Relaxed structures from a DFT study of a Si dangling bond (backed by three O) near the interface of SiO2 on Si0.75Ge0.25(110) strained to Si

They can include metastable forms and reference structures, such as a clean host or a free molecule. Learned potentials proposed many of the starting structures, and made any amorphous part.

A reaction's end (FGe24H7O73Si128), relaxed in r2SCAN:
233
Lattice="10.8886 0 0 0 11.5491 0 -0.1192 0.8476 31.2664" pbc="T T T"
Si 1.506 0.34 0.645
Si 7.926 2.167 0.643
Si 1.501 4.102 0.555
Si 7.96 6.087 0.629
Si 1.453 7.913 0.635
Si 2.849 6.048 0.678
Si 2.723 9.89 0.709
Si 2.905 2.221 0.794
Si 6.678 4.143 0.838
Si 6.694 8.037 0.848
Si 8.045 9.941 0.83
Si 6.615 0.228 0.863
Si -0.001 0.311 2.514
Si 9.489 2.209 2.462
Si 0.011 4.129 2.461
Si 9.488 6.033 2.463
Ge 0.008 7.96 2.56
Si 9.532 9.932 2.626
Si 4.014 6.054 2.714
Si 3.982 9.911 2.699
Si 5.337 0.257 2.793
Si 4.047 2.196 2.805
Ge 5.401 4.137 2.814
Ge 5.382 7.997 2.8
Si 1.232 0.277 4.548
Si 8.154 2.2 4.469
Si 1.275 4.166 4.496
Si 8.197 6.052 4.495
Si 6.78 0.295 4.622
Si 2.657 6.052 4.606
Si 1.29 7.95 4.605
Ge 2.636 9.907 4.639
Ge 8.178 9.909 4.607
Ge 2.605 2.208 4.653
Si 6.853 4.138 4.662
Si 6.818 7.951 4.672
Si 10.844 0.25 6.514
Ge 9.459 2.175 6.483
Ge 10.86 4.155 6.499
Si 4.073 6.048 6.506
Si 9.491 6.093 6.468
Si 10.857 7.984 6.549
Si 5.451 0.262 6.563
Ge 4.07 2.213 6.596
Si 5.464 4.15 6.557
Si 5.427 7.976 6.571
Si 4.075 9.903 6.564
Si 9.506 9.894 6.584
Ge 8.118 6.066 8.425
Ge 1.34 0.271 8.473
Si 6.784 0.269 8.492
Si 2.697 2.224 8.536
Si 8.119 2.193 8.47
Si 1.329 4.11 8.482
Si 6.769 4.106 8.495
Ge 2.712 6.053 8.476
Si 1.333 7.999 8.477
Si 6.743 8.009 8.525
Si 2.733 9.878 8.503
Si 8.14 9.901 8.5
Si 9.484 2.189 10.395
Si -0.017 4.088 10.411
Si 4.072 6.087 10.432
Ge 9.539 6.064 10.4
Si 0.013 8.021 10.433
Si 9.509 9.902 10.415
Si -0.039 11.822 10.439
Ge 5.402 11.817 10.448
Si 4.008 2.204 10.469
Ge 5.413 4.127 10.462
Si 5.425 7.989 10.478
Si 4.031 9.865 10.471
Si 8.131 2.193 12.325
Si 2.676 2.188 12.399
Si 1.316 4.102 12.353
Si 6.78 4.095 12.416
Ge 2.674 6.065 12.356
Ge 8.133 6.054 12.387
Si 1.305 8.02 12.409
Si 6.742 7.993 12.433
Si 2.704 9.901 12.42
Ge 8.16 9.899 12.388
Si 1.341 11.807 12.36
Si 6.774 11.835 12.403
Si 4.055 2.172 14.307
Ge 9.519 2.217 14.258
Si 5.424 4.073 14.335
Si 0.008 4.152 14.3
Ge 4.098 6.066 14.335
Si 9.529 6.063 14.311
Si 5.418 11.825 14.325
Si -0.028 7.98 14.359
Si 5.424 8.033 14.391
Si 4.03 9.92 14.392
Si 9.486 9.865 14.376
Ge 0.015 11.781 14.35
Si 1.457 4.099 16.158
Ge 8.079 6.052 16.201
Si 2.778 2.167 16.266
Ge 8.201 2.193 16.277
Si 6.738 4.09 16.273
Si 2.73 6.034 16.272
Si 8.08 9.908 16.262
Si 1.355 11.847 16.337
Si 6.756 11.827 16.256
Ge 1.307 7.971 16.37
Si 6.694 8.017 16.381
Si 2.714 9.92 16.384
Si 0.19 4.192 18.076
Si 9.518 5.938 18.058
Si 4.112 2.177 18.22
Si 9.667 2.324 18.187
Si 5.441 4.106 18.245
Si 4.035 5.99 18.214
Si 9.416 9.966 18.168
Si 5.456 11.797 18.215
Si 10.666 7.971 18.258
Si -0.03 11.809 18.263
Si 5.302 7.94 18.361
Si 4.012 9.969 18.386
H 3.189 2.163 19.395
O 8.63 2.75 19.4
O 8.599 5.504 19.363
O 1.049 4.335 19.493
O 6.443 11.739 19.536
O 6.385 4.104 19.606
O 3.1 5.995 19.57
O 8.533 10.103 19.56
O 0.866 11.58 19.625
O 6.15 7.67 19.773
O 3.141 10.269 19.767
Si 7.965 4.128 19.946
Si 1.909 5.341 20.437
Si 0.276 7.925 20.543
Si 7.433 10.862 20.46
Si 1.782 10.645 20.584
O 1.001 6.544 21.017
O 1.086 9.251 21
H 9.841 7.967 21.193
Si 6.163 8.173 21.304
O 6.655 9.716 21.301
O 8.272 4.139 21.506
O 8.099 11.89 21.516
O 2.506 4.518 21.68
O 4.69 8.15 21.99
O 1.977 11.466 21.951
O 7.075 7.222 22.266
O 3.093 2.109 22.601
O 4.958 3.989 22.581
Si 3.362 3.696 22.747
Si 7.699 0.836 23.001
O 6.614 2.021 22.991
Si 8.743 4.597 22.96
O 9.234 6.147 23.041
Si 2.093 0.971 23.166
O 9.976 3.692 23.45
Si 8.163 7.286 23.483
Si 6.094 3.42 23.601
Si 4.497 8.294 23.591
O 0.701 1.651 23.654
O 8.46 8.891 23.659
O 9.021 1.259 23.8
O 7.382 4.377 23.836
O 6.992 11.162 23.766
O 3.328 9.318 23.929
Si 10.211 2.271 24.193
O 4.126 6.842 24.218
O 2.945 4.061 24.279
O 5.877 8.861 24.256
Si 7.239 9.708 24.372
O 2.693 11.767 24.47
O 0.927 9.745 24.682
Si 2.436 10.223 24.924
O 5.352 3.251 25.041
O 7.842 6.872 25.038
H 0.209 10.151 25.192
Si 3.91 3.788 25.563
O 10.129 2.539 25.796
Si 3.617 6.673 25.754
O 2.019 6.92 25.867
O 7.635 9.981 25.948
H 9.117 10.459 26.031
O 10.281 7.15 26.131
F 9.959 10.918 26.087
O 9.045 4.879 26.325
O 4.036 5.217 26.321
Si 8.809 6.478 26.282
H 6.609 0.729 26.456
O 3.268 2.674 26.521
O 2.898 10.02 26.476
O 4.381 7.821 26.585
Si 0.804 7.073 26.917
Si 9.462 3.448 26.957
Si 6.75 10.927 26.993
O 5.343 10.218 27.173
Si 4.072 9.251 27.272
O 8.133 2.799 27.633
O 8.121 7.05 27.628
O 1.356 1.351 27.805
O 1.002 8.377 27.842
O 0.862 5.838 27.945
Si 2.642 2.312 27.953
O 10.479 3.629 28.205
O 7.496 10.945 28.419
O 9.852 12.109 28.644
O 2.18 3.68 28.694
O 9.677 9.483 28.712
Si 0.792 4.506 28.827
O 3.848 8.89 28.838
O 3.724 1.513 28.86
O 7.386 4.96 28.928
Si 7.454 3.361 28.995
Si 7.421 6.56 28.992
Si 0.358 9.226 29.038
Si 0.539 12.174 28.991
O 5.928 2.851 29.077
O 5.912 7.15 29.084
O 1.107 10.661 29.133
Si 8.931 10.864 29.118
Si 4.757 7.996 29.848
Si 4.794 2.086 29.927
O 8.303 2.917 30.316
O 8.311 6.999 30.289
O 0.698 1.381 30.415
O 0.544 4.861 30.387
O 0.489 8.534 30.493
O 3.774 6.989 30.655
O 8.821 10.904 30.72
O 5.509 0.922 30.792
H 3.552 10.761 30.838
O 3.998 3.077 30.928
O 5.505 9.012 30.859
H 5.584 5.036 30.989

A reaction's end (FGe24H7O73Si128), relaxed in r2SCAN:
233
Lattice="10.8886 0 0 0 11.5491 0 -0.1192 0.8476 31.2664" pbc="T T T"
Si 1.502 0.309 0.618
Si 7.95 2.151 0.627
Si 1.52 4.087 0.552
Si 7.975 6.071 0.637
Si 2.887 6.016 0.699
Si 1.504 7.886 0.665
Si 2.749 9.877 0.709
Si 6.658 0.198 0.827
Si 2.91 2.19 0.768
Si 6.698 4.123 0.836
Si 6.717 8.027 0.842
Si 8.102 9.913 0.808
Si 0.014 0.292 2.505
Si 9.507 2.192 2.453
Si 0.029 4.11 2.457
Si 9.508 6.017 2.465
Ge 0.03 7.943 2.566
Si 9.549 9.914 2.634
Si 4.051 6.032 2.726
Si 4.006 9.899 2.697
Si 5.374 0.235 2.765
Si 4.063 2.166 2.781
Ge 5.421 4.106 2.811
Ge 5.408 7.986 2.797
Si 1.249 0.262 4.54
Si 8.175 2.183 4.464
Si 1.297 4.148 4.488
Si 8.212 6.035 4.493
Si 6.797 0.281 4.611
Ge 2.627 2.188 4.639
Si 2.678 6.037 4.607
Si 1.311 7.935 4.607
Ge 2.655 9.895 4.634
Ge 8.195 9.895 4.611
Si 6.871 4.118 4.66
Si 6.836 7.937 4.674
Si 10.861 0.237 6.508
Ge 9.477 2.161 6.479
Ge -0.01 4.141 6.491
Si 4.089 6.034 6.508
Si 9.507 6.079 6.464
Si -0.016 7.972 6.547
Si 5.465 0.251 6.553
Ge 4.084 2.2 6.588
Si 5.479 4.136 6.553
Si 5.441 7.964 6.57
Si 4.089 9.892 6.561
Si 9.522 9.882 6.584
Ge 8.13 6.056 8.421
Ge 1.352 0.262 8.47
Si 6.796 0.26 8.484
Si 2.708 2.215 8.528
Si 8.132 2.184 8.464
Si 1.341 4.101 8.478
Si 6.781 4.096 8.491
Ge 2.724 6.044 8.475
Si 1.345 7.989 8.475
Si 6.755 7.999 8.524
Si 2.744 9.868 8.498
Si 8.151 9.892 8.497
Si 9.493 2.183 10.391
Si -0.009 4.082 10.405
Si 4.081 6.08 10.432
Ge 9.547 6.058 10.397
Si 0.022 8.014 10.429
Si 9.518 9.896 10.413
Si -0.03 11.816 10.434
Ge 5.41 11.811 10.439
Si 4.016 2.198 10.463
Ge 5.422 4.12 10.457
Si 5.434 7.982 10.478
Si 4.04 9.859 10.467
Si 8.136 2.19 12.32
Si 1.32 4.1 12.348
Si 2.68 2.186 12.392
Si 6.785 4.093 12.411
Ge 2.68 6.062 12.354
Ge 8.138 6.052 12.384
Si 1.311 8.017 12.405
Si 6.746 7.99 12.436
Si 2.709 9.898 12.415
Ge 8.165 9.896 12.384
Si 1.346 11.803 12.356
Si 6.779 11.832 12.395
Si 4.057 2.172 14.301
Ge 9.521 2.217 14.254
Si 5.426 4.073 14.329
Si 0.009 4.153 14.292
Ge 4.1 6.066 14.336
Si 9.529 6.064 14.31
Ge 0.016 11.781 14.345
Si 5.418 11.825 14.314
Si -0.026 7.98 14.353
Si 5.426 8.033 14.396
Si 4.031 9.92 14.386
Si 9.486 9.864 14.373
Si 1.457 4.103 16.149
Ge 8.074 6.059 16.2
Si 6.754 11.827 16.243
Si 2.776 2.171 16.258
Ge 8.197 2.194 16.271
Si 6.739 4.093 16.266
Si 2.73 6.037 16.273
Si 8.076 9.907 16.256
Si 1.352 11.852 16.332
Ge 1.308 7.974 16.363
Si 6.684 8.02 16.397
Si 2.71 9.927 16.375
Si 0.177 4.198 18.056
Si 9.513 5.948 18.055
Si 4.11 2.184 18.21
Si 9.659 2.329 18.18
Si 5.442 4.111 18.235
Si 4.032 5.99 18.218
Si 9.412 9.971 18.16
Si 5.453 11.804 18.199
Si 10.669 7.978 18.252
Si -0.039 11.816 18.254
Si 5.28 7.953 18.382
Si 4 9.984 18.379
H 3.189 2.169 19.386
O 8.637 2.765 19.402
O 8.601 5.516 19.367
O 1.027 4.343 19.478
O 6.448 11.755 19.512
O 6.386 4.109 19.597
O 3.106 5.968 19.581
O 8.529 10.107 19.551
O 0.844 11.584 19.624
O 6.079 7.702 19.824
O 3.128 10.297 19.757
Si 7.963 4.139 19.943
Si 1.894 5.331 20.43
Si 7.439 10.889 20.446
Si 0.283 7.933 20.535
Si 1.772 10.661 20.581
O 1.007 6.549 21.013
O 1.093 9.258 21.006
H 9.849 7.976 21.187
Si 6.086 8.249 21.343
O 6.657 9.762 21.303
O 8.25 4.149 21.51
O 8.117 11.942 21.469
O 2.458 4.471 21.666
O 1.959 11.494 21.942
O 4.603 8.32 22.004
O 6.934 7.271 22.338
O 4.926 4.022 22.565
O 3.134 2.09 22.666
Si 3.336 3.692 22.744
O 6.598 2.043 22.946
Si 7.725 0.885 22.958
Si 8.697 4.661 22.955
O 9.141 6.222 23.003
Si 2.04 0.999 23.162
O 0.684 1.803 23.534
O 9.958 3.83 23.488
Si 8.066 7.327 23.516
Si 6.072 3.433 23.554
Si 4.431 8.422 23.615
O 9.027 1.385 23.738
O 8.399 8.907 23.705
O 7.098 11.209 23.748
O 7.334 4.407 23.832
O 3.172 9.334 24
Si 10.213 2.378 24.157
O 4.14 6.928 24.202
O 2.921 4.108 24.267
O 5.798 9.018 24.261
Si 7.218 9.785 24.437
O 2.452 11.784 24.517
O 0.732 9.942 24.943
O 5.298 3.192 24.997
H 0.364 9.057 24.958
Si 2.316 10.257 25.025
O 7.825 6.869 25.074
H 5.135 1.435 25.227
F 4.983 12.059 25.218
Si 3.881 3.829 25.546
Si 3.647 6.729 25.735
O 10.157 2.568 25.774
O 2.035 6.929 25.841
O 7.559 9.996 25.999
O 10.318 7.174 26.123
O 9.094 4.907 26.343
O 4.086 5.259 26.272
Si 8.831 6.502 26.294
O 3.248 2.725 26.518
O 2.878 10.048 26.538
O 4.383 7.874 26.588
H 6.788 0.756 26.796
Si 0.839 7.025 26.923
Si 9.485 3.458 26.951
Si 6.777 10.887 27.12
Si 4.068 9.286 27.324
O 5.32 10.267 27.332
O 8.144 2.817 27.609
O 8.167 7.063 27.65
O 1.378 1.311 27.792
Si 2.652 2.285 27.947
O 0.889 5.748 27.884
O 1.084 8.292 27.88
O 10.487 3.583 28.22
O 7.511 10.726 28.557
O 9.878 11.98 28.565
O 2.184 3.627 28.732
O 9.758 9.376 28.729
O 3.762 1.493 28.822
Si 0.802 4.462 28.833
O 7.403 4.965 28.919
O 3.817 8.841 28.87
Si 7.472 3.366 28.981
Si 7.443 6.564 28.999
Si 0.555 12.108 28.962
O 5.947 2.855 29.065
O 5.932 7.149 29.084
Si 0.437 9.162 29.06
O 1.162 10.611 29.129
Si 8.989 10.74 29.139
Si 4.821 2.065 29.903
Si 4.767 7.973 29.86
O 8.326 2.916 30.297
O 8.332 6.988 30.3
O 0.675 1.322 30.389
O 0.56 4.872 30.379
O 0.565 8.482 30.517
O 3.811 6.945 30.676
O 8.962 10.846 30.75
O 5.546 0.902 30.759
H 3.578 10.748 30.838
O 4.011 3.038 30.91
O 5.509 8.993 30.871
H 5.604 5.015 30.986

A reaction's end (FGe24H7O73Si128), relaxed in r2SCAN:
233
Lattice="10.8886 0 0 0 11.5491 0 -0.1192 0.8476 31.2664" pbc="T T T"
Si 1.509 4.104 0.548
Si 1.506 0.336 0.642
Si 7.934 2.169 0.639
Si 7.963 6.091 0.628
Si 1.462 7.91 0.648
Si 2.858 6.044 0.685
Si 2.728 9.89 0.71
Si 2.908 2.216 0.783
Si 6.684 4.143 0.836
Si 6.697 8.04 0.841
Si 8.058 9.939 0.818
Si 6.628 0.226 0.856
Si 0.002 0.308 2.513
Si 9.494 2.208 2.46
Si 0.016 4.127 2.455
Si 9.493 6.032 2.462
Ge 0.015 7.957 2.568
Si 9.537 9.929 2.622
Si 4.023 6.055 2.719
Si 3.988 9.912 2.699
Si 5.344 0.257 2.785
Si 4.05 2.195 2.796
Ge 5.406 4.135 2.812
Ge 5.389 8 2.796
Si 1.236 0.275 4.547
Si 8.159 2.199 4.468
Si 1.28 4.164 4.49
Si 8.201 6.049 4.494
Si 6.784 0.294 4.618
Ge 2.61 2.205 4.648
Si 2.663 6.05 4.608
Si 1.296 7.948 4.61
Ge 2.641 9.906 4.638
Ge 8.183 9.908 4.604
Si 6.857 4.136 4.661
Si 6.823 7.95 4.67
Si 10.848 0.248 6.513
Ge 9.463 2.172 6.482
Ge -0.023 4.153 6.495
Si 4.078 6.045 6.507
Si 9.495 6.091 6.466
Si 5.455 0.26 6.559
Ge 4.074 2.211 6.593
Si 5.468 4.147 6.556
Si 5.432 7.973 6.569
Si 10.861 7.983 6.551
Si 4.079 9.901 6.563
Si 9.509 9.892 6.582
Ge 8.121 6.063 8.423
Ge 1.343 0.268 8.473
Si 6.787 0.266 8.49
Si 2.7 2.221 8.533
Si 8.122 2.191 8.468
Si 1.332 4.108 8.48
Si 6.772 4.103 8.494
Ge 2.715 6.051 8.475
Si 1.336 7.997 8.478
Si 6.746 8.006 8.523
Si 2.736 9.875 8.501
Si 8.143 9.899 8.498
Si 9.486 2.187 10.394
Si -0.014 4.085 10.409
Si 4.074 6.084 10.432
Ge 9.541 6.061 10.399
Si 0.015 8.018 10.432
Si 9.511 9.899 10.415
Si -0.036 11.819 10.439
Ge 5.404 11.814 10.446
Si 4.01 2.201 10.467
Ge 5.415 4.124 10.46
Si 5.427 7.986 10.477
Si 4.034 9.862 10.47
Si 8.132 2.19 12.323
Si 2.678 2.186 12.397
Si 1.317 4.099 12.352
Si 6.781 4.092 12.414
Ge 2.675 6.062 12.355
Ge 8.134 6.051 12.386
Si 1.306 8.018 12.409
Si 6.743 7.99 12.432
Si 2.706 9.898 12.419
Ge 8.161 9.897 12.388
Si 1.342 11.804 12.36
Si 6.775 11.832 12.402
Si 4.055 2.169 14.307
Ge 9.52 2.214 14.255
Si 0.008 4.149 14.298
Si 5.425 4.07 14.334
Ge 4.098 6.063 14.334
Si 9.529 6.06 14.31
Ge 0.016 11.778 14.35
Si 5.418 11.823 14.323
Si -0.029 7.978 14.357
Si 5.425 8.03 14.39
Si 4.03 9.917 14.39
Si 9.485 9.863 14.377
Si 1.456 4.096 16.157
Ge 8.079 6.05 16.202
Si 2.777 2.164 16.265
Ge 8.201 2.189 16.274
Si 6.74 4.087 16.272
Si 2.728 6.031 16.269
Si 8.079 9.906 16.265
Si 1.353 11.844 16.338
Si 6.754 11.824 16.256
Ge 1.306 7.969 16.367
Si 6.692 8.015 16.381
Si 2.712 9.918 16.381
Si 0.188 4.191 18.074
Si 9.517 5.936 18.06
Si 4.11 2.176 18.219
Si 9.666 2.321 18.185
Si 5.441 4.104 18.243
Si 4.035 5.986 18.209
Si 9.41 9.966 18.176
Si 5.451 11.793 18.214
Si 10.665 7.971 18.256
Si -0.033 11.806 18.265
Si 5.297 7.939 18.359
Si 4.006 9.966 18.384
H 3.186 2.163 19.393
O 8.625 2.747 19.393
O 8.599 5.5 19.365
O 1.045 4.335 19.493
O 6.438 11.736 19.533
O 6.383 4.103 19.605
O 3.102 5.989 19.566
O 8.531 10.107 19.57
O 0.858 11.574 19.632
O 6.138 7.671 19.774
O 3.13 10.26 19.764
Si 7.963 4.124 19.944
Si 1.914 5.333 20.436
Si 0.283 7.919 20.537
Si 7.426 10.866 20.468
Si 1.777 10.642 20.588
O 1.014 6.543 21.021
O 1.081 9.248 21.018
H 9.848 7.953 21.188
Si 6.14 8.179 21.305
O 6.645 9.717 21.301
O 8.274 4.126 21.504
O 8.081 11.902 21.518
O 2.514 4.5 21.67
O 4.657 8.165 21.974
O 1.978 11.464 21.954
O 7.034 7.214 22.271
O 3.118 2.098 22.612
O 4.968 3.988 22.584
Si 3.373 3.69 22.745
Si 7.705 0.841 23.015
O 6.598 2.008 23.025
Si 8.746 4.6 22.953
O 9.215 6.159 23.023
Si 2.094 0.976 23.166
O 10.003 3.732 23.445
Si 8.13 7.277 23.481
O 0.718 1.685 23.64
Si 6.097 3.419 23.617
Si 4.484 8.304 23.579
O 8.457 8.868 23.659
O 9.039 1.307 23.764
O 7.394 4.368 23.837
O 7.05 11.151 23.786
O 3.275 9.287 23.939
Si 10.227 2.304 24.179
O 4.129 6.848 24.211
O 5.861 8.885 24.211
O 2.94 4.069 24.27
Si 7.25 9.697 24.4
O 2.665 11.758 24.478
H 0.544 9.02 24.552
O 0.839 9.912 24.747
Si 2.415 10.225 24.937
O 7.833 6.858 25.04
O 5.348 3.3 25.057
Si 3.896 3.809 25.564
Si 3.615 6.702 25.746
O 10.144 2.566 25.784
O 2.015 6.994 25.84
H 10.106 11.043 25.827
O 7.557 9.88 25.979
O 10.296 7.17 26.117
H 9.833 11.622 26.201
O 9.076 4.902 26.335
O 3.986 5.24 26.328
Si 8.816 6.495 26.281
F 6.631 0.735 26.413
O 3.255 2.688 26.515
O 2.872 10 26.482
O 4.395 7.844 26.573
Si 0.813 7.066 26.922
Si 9.478 3.463 26.956
Si 6.759 10.834 27.009
O 5.296 10.266 27.245
Si 4.06 9.256 27.288
O 8.153 2.819 27.634
O 8.139 7.062 27.632
O 1.372 1.336 27.808
O 0.904 5.793 27.888
O 1.009 8.34 27.883
Si 2.656 2.3 27.95
O 10.498 3.618 28.207
O 7.494 10.927 28.43
O 9.864 12.086 28.615
O 2.196 3.657 28.716
O 9.686 9.47 28.705
O 3.748 1.504 28.846
Si 0.814 4.492 28.82
O 3.824 8.857 28.844
O 7.396 4.97 28.93
Si 7.467 3.369 28.993
Si 7.431 6.568 28.992
Si 0.547 12.16 28.989
O 5.941 2.862 29.083
O 5.92 7.156 29.078
Si 0.359 9.214 29.057
O 1.115 10.647 29.139
Si 8.938 10.849 29.107
Si 4.811 2.081 29.918
Si 4.758 7.986 29.851
O 8.317 2.925 30.315
O 8.318 7.009 30.29
O 0.687 1.367 30.414
O 0.564 4.889 30.369
O 0.478 8.535 30.518
O 3.791 6.973 30.667
O 8.84 10.905 30.711
O 5.525 0.917 30.783
H 3.556 10.761 30.838
O 4.006 3.062 30.923
O 5.504 9.012 30.854
H 5.59 5.033 30.987

A reaction's end (FGe24H7O73Si128), relaxed in r2SCAN:
233
Lattice="10.8886 0 0 0 11.5491 0 -0.1192 0.8476 31.2664" pbc="T T T"
Si 1.499 0.333 0.631
Si 7.93 2.157 0.629
Si 1.498 4.098 0.554
Si 7.955 6.08 0.625
Si 1.462 7.906 0.639
Si 2.85 6.035 0.688
Si 2.725 9.887 0.702
Si 6.623 0.216 0.848
Si 2.903 2.214 0.778
Si 6.681 4.132 0.833
Si 6.689 8.031 0.829
Si 8.056 9.928 0.808
Si -0.001 0.302 2.508
Si 9.489 2.2 2.455
Si 0.008 4.121 2.459
Si 9.487 6.028 2.458
Ge 0.01 7.954 2.559
Si 9.529 9.924 2.619
Si 4.02 6.049 2.718
Si 3.984 9.908 2.692
Si 5.344 0.25 2.782
Si 4.046 2.186 2.792
Ge 5.401 4.127 2.808
Ge 5.386 7.995 2.789
Si 1.232 0.271 4.543
Si 8.155 2.194 4.465
Si 1.277 4.16 4.491
Si 8.197 6.046 4.491
Si 6.78 0.29 4.617
Ge 2.607 2.2 4.645
Si 2.659 6.047 4.606
Si 1.292 7.945 4.603
Ge 2.638 9.902 4.634
Ge 8.18 9.904 4.603
Si 6.854 4.132 4.657
Si 6.818 7.947 4.665
Si 10.846 0.246 6.51
Ge 9.461 2.17 6.48
Ge 10.863 4.151 6.496
Si 4.074 6.043 6.505
Si 9.492 6.089 6.464
Si 10.859 7.981 6.547
Si 5.452 0.258 6.56
Ge 4.07 2.209 6.59
Si 5.465 4.145 6.553
Si 5.429 7.972 6.566
Si 4.076 9.899 6.561
Si 9.507 9.89 6.581
Ge 8.12 6.063 8.422
Ge 1.341 0.268 8.471
Si 6.786 0.266 8.491
Si 2.698 2.221 8.532
Si 8.121 2.19 8.469
Si 1.33 4.107 8.481
Si 6.77 4.103 8.49
Ge 2.713 6.051 8.475
Si 1.333 7.997 8.476
Si 6.744 8.006 8.521
Si 2.734 9.875 8.501
Si 8.141 9.899 8.499
Si 9.485 2.188 10.396
Si -0.015 4.087 10.411
Si 4.073 6.086 10.431
Ge 9.54 6.063 10.398
Si 0.015 8.02 10.433
Si 9.509 9.901 10.416
Si -0.038 11.821 10.438
Ge 5.404 11.816 10.449
Si 4.009 2.203 10.467
Ge 5.414 4.126 10.457
Si 5.426 7.987 10.476
Si 4.033 9.864 10.47
Si 8.133 2.193 12.328
Si 2.678 2.188 12.397
Si 1.317 4.102 12.354
Si 6.781 4.096 12.411
Ge 2.674 6.066 12.355
Ge 8.135 6.055 12.387
Si 1.306 8.022 12.411
Si 6.743 7.993 12.433
Si 2.707 9.902 12.42
Ge 8.16 9.9 12.391
Si 1.342 11.806 12.359
Si 6.774 11.836 12.407
Si 4.056 2.172 14.308
Ge 9.521 2.219 14.262
Si 5.423 4.074 14.327
Si 0.011 4.154 14.303
Ge 4.097 6.069 14.335
Si 9.532 6.066 14.311
Ge 0.016 11.781 14.35
Si 5.421 11.827 14.333
Si -0.027 7.984 14.362
Si 5.425 8.034 14.391
Si 4.032 9.922 14.393
Si 9.485 9.867 14.382
Si 1.458 4.101 16.163
Ge 8.083 6.055 16.202
Si 2.776 2.166 16.265
Ge 8.205 2.197 16.284
Si 6.742 4.093 16.26
Si 2.727 6.041 16.271
Si 8.083 9.909 16.274
Si 1.351 11.848 16.338
Si 6.761 11.83 16.268
Ge 1.306 7.979 16.375
Si 6.695 8.019 16.382
Si 2.718 9.927 16.388
Si 0.194 4.195 18.083
Si 9.521 5.942 18.061
Si 4.111 2.178 18.216
Si 9.668 2.33 18.199
Si 5.433 4.11 18.218
Si 4.037 5.997 18.207
Si 9.411 9.968 18.19
Si 5.47 11.807 18.235
Si 10.669 7.973 18.271
Si -0.034 11.811 18.266
Si 5.305 7.947 18.363
Si 4.022 9.978 18.39
H 3.191 2.176 19.394
O 8.642 2.759 19.423
O 8.598 5.508 19.364
O 1.053 4.337 19.501
O 6.378 4.102 19.576
O 3.111 5.99 19.569
O 8.534 10.114 19.588
O 0.866 11.579 19.627
O 6.457 11.762 19.562
O 6.153 7.686 19.775
O 3.146 10.277 19.768
Si 7.949 4.137 19.937
Si 1.927 5.334 20.442
Si 7.431 10.868 20.49
Si 0.293 7.918 20.555
Si 1.786 10.646 20.583
O 1.026 6.54 21.031
O 1.097 9.251 21.006
H 9.86 7.957 21.21
Si 6.135 8.184 21.31
O 6.63 9.73 21.316
O 8.191 4.168 21.508
O 8.106 11.877 21.568
O 2.536 4.497 21.672
O 1.975 11.475 21.946
O 4.642 8.152 21.954
O 7.039 7.224 22.272
O 3.138 2.094 22.616
O 4.991 3.966 22.592
Si 3.391 3.686 22.75
Si 8.71 4.621 22.944
O 9.212 6.163 23.031
Si 7.726 0.812 23.059
O 6.678 2.022 23.064
Si 2.112 0.972 23.164
O 9.95 3.688 23.372
Si 8.133 7.294 23.486
O 0.732 1.7 23.63
Si 6.112 3.42 23.64
Si 4.439 8.302 23.557
O 8.421 8.89 23.673
O 9.087 1.212 23.872
O 7.389 4.389 23.871
O 3.231 9.284 23.909
O 7.058 11.165 23.875
Si 10.253 2.328 24.172
O 4.114 6.845 24.201
O 5.811 8.902 24.179
O 2.96 4.066 24.274
Si 7.202 9.672 24.442
O 2.662 11.746 24.474
O 0.852 9.765 24.729
Si 2.382 10.205 24.932
O 7.823 6.87 25.04
O 5.354 3.26 25.069
H 9.434 11.731 25.13
H 0.139 10.198 25.219
Si 3.908 3.808 25.574
Si 3.629 6.702 25.748
O 10.162 2.606 25.767
F 9.796 11.227 25.848
O 2.029 6.942 25.863
O 7.461 9.8 26.027
O 10.284 7.156 26.125
O 9.045 4.9 26.323
O 4.04 5.242 26.319
Si 8.804 6.5 26.282
O 3.249 2.699 26.525
O 2.861 9.997 26.473
H 6.691 12.204 26.474
O 4.406 7.863 26.554
Si 0.808 7.074 26.909
Si 9.468 3.476 26.952
Si 6.733 10.853 27.035
Si 4.047 9.263 27.29
O 5.249 10.315 27.296
O 8.144 2.801 27.611
O 8.121 7.055 27.633
O 1.349 1.349 27.802
O 0.873 5.824 27.919
O 1.014 8.363 27.851
Si 2.634 2.311 27.956
O 10.477 3.634 28.207
O 7.475 10.88 28.469
O 9.849 12.072 28.607
O 2.173 3.672 28.712
O 9.692 9.456 28.703
Si 0.793 4.511 28.827
O 3.8 8.825 28.837
O 3.72 1.511 28.853
O 7.387 4.951 28.914
Si 7.458 3.352 28.979
Si 7.416 6.551 28.988
Si 0.369 9.213 29.043
Si 0.529 12.16 28.981
O 5.933 2.837 29.062
O 5.903 7.13 29.079
O 1.113 10.653 29.129
Si 8.934 10.829 29.109
Si 4.742 7.966 29.845
Si 4.797 2.078 29.915
O 8.306 2.909 30.301
O 8.305 6.987 30.286
O 0.673 1.367 30.408
O 0.542 4.88 30.383
O 0.499 8.525 30.499
O 3.781 6.953 30.67
O 8.864 10.889 30.718
O 5.508 0.914 30.783
O 5.49 8.995 30.846
H 3.553 10.754 30.831
O 4.004 3.071 30.919
H 5.589 5.025 30.981
